Calculated properties

An In atom (bonded to 5 O; 3.59 Å from the defect) at an O vacancy holding two H (charge 0; as two H on metals; the missing O was bonded to 1 In and 3 Zn; nearest metals Zn at 1.9 Å, Zn at 2.0 Å, In at 2.1 Å, Zn at 2.7 Å and Zn at 2.9 Å) in amorphous In-Zn oxide (In:Zn = 1:2) was studied in r²SCAN (remark: not checked against measurements; a learned potential made the glass; with the core hole its sign may differ), where its initial-state In 1s binding energy relative to the average for indium in the defect-free film equals 0.23 eV and its In 1s binding energy shift in the initial-state approximation, relative to the same atom without the defect equals 0.15 eV.
The reaction O-Ta(NMe2)4* + H2O → O-Ta(NMe2)3(OH)* + HNMe2 (co-reactant's ligand exchange; following O-H* + Ta(NMe2)5 → O-Ta(NMe2)4* + HNMe2; the grafted Ta is bonded to one O and one OH of the surface) on hydroxylated monoclinic HfO2(-111), with 2.3 terminal OH and 2.3 bridging OH per nm² (1.31 nm² cell) was studied in rev-vdW-DF2//r2SCAN+rVV10 (remark: not checked against measurements; includes a rearrangement after desorption), where its energy required to desorb the gaseous product equals -1.02 eV.
The reaction B-N + CH3OH → B-OCH3 + H-N of one molecule with one B-N bond in amorphous SiBCN with 8% H (modelled as Si28B24N54C8H10) (at one 1.43 Å bond picked as typical, with the attacked B bonded to 2 N and 1 C, and the leaving N to 2 B and 1 Si at angles of 107° and 120° to the bond) was studied in r2SCAN on r2SCAN+rVV10 geometries (remark: the same calculation in r2SCAN+rVV10 missed its lab check on reaction energies; the glass is a bond-switching model; other bonds change too; this glass's gap and easiest reactions may be those of defects; the attacked bond doesn't fully break), where its net reaction energy E<sub>rxn</sub> (reference: molecule in vacuum and empty glass matrix, negative values favorable) equals 0.17 eV.
Within HISS, a Sn atom occupying an Y lattice site (SnY) in cubic Y<sub>2</sub>O<sub>3</sub> (Y site in a shell of 6 O, mean radius 2.28 Å, charge states +1 and 0 with net moments of 0 μB and 1 μB respectively) (remark: one charge is never the lowest (negative U); such values missed their lab check) is found to have a vertical photoionization energy for electron emission from charge state 0 of 2.83 eV.
Within r²SCAN, 3C-SiC (F-43m) containing 1.5×10²¹ cm⁻³ of substitutional O_Si (3.12% of the Si sublattice) (periodic dopants (q = 0, site sym. mm2), undoped r2SCAN cell, w/o SOC) (remark: not checked against measurements) is found to have a magnetic moment per impurity atom of 2 Bohr magnetons, an O magnetic moment of 0.13 Bohr magnetons and a local magnetic moment on the neighbors of O of 0.80 Bohr magnetons.
Within RPBE//rev-vdW-DF2, MoOCl4 adsorbed on Mo(110) precovered with 10.7 CO per nm² (1.12 nm² cell) (remark: a rough estimate, and no saddle; the path's top lies elsewhere) is found to have an energy barrier for the molecule to penetrate the adlayer, relative to the gas phase of 2.53 eV.
gaseous HOBr (name: hypobromous acid) was studied in binary-encounter-Bethe (BEB) theory on G0W0 levels//ωB97X-D3(BJ) (remark: not checked against measurements), where its total electron-impact ionization cross section Q<sub>ion</sub>(100 eV) equals 5.89 Å², its total electron-impact ionization cross section Q<sub>ion</sub>(200 eV) equals 4.70 Å², its total electron-impact ionization cross section Q<sub>ion</sub>(500 eV) equals 2.77 Å² and its total electron-impact ionization cross section Q<sub>ion</sub>(1000 eV) equals 1.68 Å².
Within r2SCAN ΔSCF on r2SCAN+rVV10 geometries, a C atom (bonded to 3 H and Ga, and to Al of the surface; C-Ga 2.10 Å, C-surface Al 2.08 Å) of intact adsorbed GaMe3 on AlN(0001) slab with three F adatoms per four first-layer Al atoms (adsorbate coverage of 1.00 per nm²) (remark: not checked against measurements; the slab has an unscreened polarization field; at best metastable, as a reacted form is lower; a bond of the surface opens) is found to have a C 1s binding energy shift with respect to C bound to 3 H and one Ga in gaseous trimethylgallium of 0.20 eV, a ΔE<sub>IS</sub>(C 1s) vs. C bonded to 3 H and Ga in gaseous GaMe3 of 1.57 eV and a ΔBE_final(C 1s) vs. gas-phase GaMe3, C with 3 H and Ga neighbours of -1.37 eV.
wurtzite ZnO with Sc on 12.5% of the cation sites and compensating vacancies on 6.25% of the cation sites (stress-free, one quasi-random Zn39Sc6O48 cell, uniform polarization reversal through the layered hexagonal structure) was studied in LDA (remark: not checked against measurements), where its ΔE<sub>sw</sub> (switching barrier) equals 53.0 meV per formula unit and its energy of the switched state relative to the initial state, with the dopant sites unchanged equals 14.4 meV per formula unit.
Within r2SCAN on HSE06 geometries, a complex of a N atom occupying an O lattice site and a Ti atom occupying an In lattice site (NO–TiIn) in c-In<sub>2</sub>O<sub>3</sub> (charge +1, spin 1/2, on the In site with 6 O at a mean 2.19 Å, about C1 symmetry, nucleus: In with 5 O at 2.14 to 2.22 Å and 1 N at 2.21 Å, 2.21 Å from the atom with the most spin) (remark: this charge is never the stable one; the isotropic part lacks core polarization) is found to have a ¹¹⁵In isotropic hyperfine constant of -153 MHz and a ¹¹⁵In anisotropic HF coupling A<sub>aniso</sub> (A∥ = A<sub>iso</sub> + 2A_aniso) of -1.81 MHz.
the gas-phase dissociation Hf(NMe2)3(SMe)⁻ → Hf(NMe2)2(SMe) + NMe2⁻ was studied in ωB97M-V//ωB97X-D3(BJ) (remark: not checked against measurements; the ion is at best metastable), where its 0 K dissociation energy equals 3.38 eV.
Within r2SCAN ΔSCF on r2SCAN+rVV10 geometries, an N atom (in C12H29N3Ta; bonded to C and Ta) of the adsorbed product of the step O-H* + Ta(NtBu)(NEt2)3 → O-Ta(NtBu)(NEt2)2* + HNEt2 on amorphous InGaZnO<sub>4</sub> surface at a coverage of 6.9 OH per nm² (adsorbate coverage of 0.86 per nm²) (remark: its lab check passed, but had no case like this; one small patch, and a learned potential made the glass; the surface is metastable, as it has a lower form; the product may have lower forms) is found to have a N 1s binding energy (referenced to the vacuum level of the adsorbate-free surface, calibrated to one measured line) of 401.05 eV.
Within HSE06 on r2SCAN+rVV10 geometries, antipolar orthorhombic Pbca Hf<sub>0.25</sub>Zr<sub>0.75</sub>O<sub>2</sub> with a silicon cation fraction of 6.25% (relaxed lattice parameters and positions (zero stress), one Zr<sub>23</sub>Hf<sub>7</sub>Si<sub>2</sub>O<sub>64</sub> SQS, no configurational averaging) (remark: not checked against measurements; a more distorted form of the stress-free polar phase is lower) is found to have an energy above the polar orthorhombic phase (Pca2_1) of 28.9 meV per formula unit.
Within HSE06, N adatom on freestanding monolayer 1T-SnSe<sub>2</sub> (remark: the same atoms are lower as another defect; such sites, shapes and spins missed their lab check) is found to have a Bader partial charge on the N atom, cell charge +1 of -1.19 e, a N_↑ − N_↓ (q = 0) of 1 Bohr magnetons, a d(N–Se) to the nearest neighbour at q = 0 of 1.74 Å, a h_N above the outer atomic plane (q = 0) of 0.36 Å, a Bader partial charge on the N atom, cell charge 0 of -0.99 e and a N_↑ − N_↓ (q = -1) of 0.0 Bohr magnetons.
The removal of one surface atom as RuBr3(g) on Br-adsorbed Ru(10-10) (θ = 17.4 Br/nm², initially adsorbate-free surface) (simulation cell with a 0.92 nm² cross-section parallel to the surface) was studied in RPBE//r2SCAN+rVV10 (remark: not checked against measurements; a lower structure may exist; a rebuilt layer, which a real surface needn't reach; an upper bound; its electronic state is in doubt), where its E<sub>rem</sub>, lowest value among the sites found, any ligands sourced from the surface equals 0.32 eV.
An In atom (bonded to 5 O; 2.83 Å from the defect) at interstitial H (charge -1; as a hydroxyl; nearest metals In at 2.6 Å, In at 2.6 Å, In at 2.8 Å, In at 2.9 Å and In at 3.3 Å) in a-InGaO (In:Ga = 2:1) was studied in r²SCAN (remark: not checked against measurements; a learned potential made the glass; metals trap two of the electrons, and in HSE06 such forms are almost never as stable as charge +1; without the cell's charged background, about 0.2 eV higher per unit of positive charge; with the core hole its sign may differ), where its initial-state In 1s binding energy relative to the average for indium in the defect-free film equals 0.23 eV and its In 1s binding energy shift in the initial-state approximation, relative to the same atom without the defect equals 0.40 eV.